Simulation summary

[DFT-r2SCAN] TiN (space group #225), cleavage through a sheet of Si on Ti sites in the (100) plane, areal density of Si 2.79 per nm² (1 every 4 planar primitive cells), neutral cell, cut across a 2.12 Å interlayer gap, mixed Ti/N termination on each face (remark: not checked against measurements): change in the rigid work of separation per Si atom (from the pure crystal's) = -0.05 eV, peak traction (in rigid separation) = 33.2 GPa, relative change in the peak traction (from the pure crystal's) = 3.6 %